Computed values

compound & symmetry & case & functional & isotropic ¹⁷O hyperfine constant A_iso [MHz] & oxygen-17 anisotropic hyperfine constant b, defined by A∥ = a + 2b [MHz] & ¹⁷O quadrupolar coupling constant CQ [MHz] & Voronoi atomic spin population ρ [electrons] \\
\hline
α-quartz SiO2 & P3221 & Zr on Si's site next to a vacancy of O, charge -1, spin 1/2, about C1 symmetry, nucleus: O with 2 Si at 1.59 to 1.68 Å, 3.81 Å from the atom with the most spin & DD-PBE0 on HSE06 geometries & -14.1 & -1.51 & -5.12 & 0.013 \\
monoclinic HfO2 & P2_1/c & Si-O pair (Si_Hf–O_i), charge +1, spin 1/2, about C1 symmetry, nucleus: O with 1 O at 1.32 Å and 2 Hf at 2.20 to 2.53 Å, 1.32 Å from the atom with the most spin & DD-PBE0 on HSE06 geometries & -25.9 & -60.6 & -15.1 & 0.335 \\